Computed values

According to DFT-PBEsol, ZnAg2SiS4 (space group Pmn21) has a lowest ω_opt(Γ) (< 0 if imaginary) of 36.36 cm^-1, a mean high-frequency relative permittivity of 6.812 and a directionally averaged long-wavelength refractive index of 2.610.
At the MACE-MPA-0 (machine-learned potential) level, In4Al3As2Sb5 (space group R3m) shows a lowest ω_opt(Γ) (< 0 if imaginary) of 21.89 cm^-1.
According to PET-OMAD-S (machine-learned potential), Ta6C5 (space group C2/m) has a lowest ω_opt(Γ) (< 0 if imaginary) of 123.8 cm^-1.
According to DFT-PBEsol, Si5Se7 (space group C2/m) has a lowest ω_opt(Γ) (< 0 if imaginary) of 33.27 cm^-1.
At the PET-MAD-S 1.6 (machine-learned potential) level, NbSiAs (space group P4/nmm) (on the lattice of NbSiSb) shows a lowest ω_opt(Γ) (< 0 if imaginary) of 105.3 cm^-1.
At the DFT-PBEsol level, Zr2MoPd (space group Fm-3m) shows a lowest ω_opt(Γ) (< 0 if imaginary) of 158.8 cm^-1, a λ of 0.134 and an electron MFP at room temperature of 15.21 nm.
At the DFT-r2SCAN level, Co2C (space group Pnnm) (+1.2% uniaxial strain along [100]) shows a lowest ω_opt(Γ) (< 0 if imaginary) of 133.0 cm^-1.
According to DFT-PBEsol, H4SnNI3 (space group R3) (on the lattice of H4SnNBr3) has a lowest ω_opt(Γ) (< 0 if imaginary) of 30.65 cm^-1.
According to DFT-HSE06, Cd6ZnS7 (space group R3m) has a lowest ω_opt(Γ) (< 0 if imaginary) of 24.43 cm^-1.
According to PET-OMat-S (machine-learned potential), Mg2CdZnO4 (space group P3m1) has a lowest ω_opt(Γ) (< 0 if imaginary) of 59.03 cm^-1, an orientation-averaged phonon thermal conductivity at room temperature of 19.75 W m⁻¹ K⁻¹, a 300 K lattice thermal conductivity (LTC) transverse to the c axis of 25.55 W m⁻¹ K⁻¹, a lattice thermal conductivity parallel to c (300 K) of 8.174 W m⁻¹ K⁻¹ and a mean phonon thermal conductivity κph at room temperature, excluding phonon-isotope scattering of 21.11 W m⁻¹ K⁻¹.
At the BEEF-vdW level, ScGe (space group Cmcm) shows a lowest ω_opt(Γ) (< 0 if imaginary) of 108.9 cm^-1.
At the DFT-r2SCAN level, AgPdAu6 (space group I4/mmm) shows a lowest ω_opt(Γ) (< 0 if imaginary) of 57.60 cm^-1.
At the DFT-PBEsol level, Pd3Si2 (space group R-3m) (-1.2% biaxial strain in the (0001) plane) shows a lowest ω_opt(Γ) (< 0 if imaginary) of 62.75 cm^-1.
At the DFT-PBEsol level, Mg2SeTe (space group I-42d) (-1.5% biaxial strain in the (100) plane) shows a lowest ω_opt(Γ) (< 0 if imaginary) of 57.76 cm^-1, an orientation-averaged phonon thermal conductivity at room temperature of 6.585 W m⁻¹ K⁻¹, a 300 K lattice thermal conductivity (LTC) transverse to the c axis of 6.658 W m⁻¹ K⁻¹, a lattice thermal conductivity parallel to c (300 K) of 6.439 W m⁻¹ K⁻¹ and a mean phonon thermal conductivity κph at room temperature, excluding phonon-isotope scattering of 6.791 W m⁻¹ K⁻¹.
According to DFT-r2SCAN, orthorhombic Ba2In2O5 has a lowest ω_opt(Γ) (< 0 if imaginary) of 79.66 cm^-1, a mean high-frequency relative permittivity of 4.164 and a directionally averaged long-wavelength refractive index of 2.041.
According to DFT-r2SCAN, ZrPt8 (space group I4/mmm) has a lowest ω_opt(Γ) (< 0 if imaginary) of 89.23 cm^-1.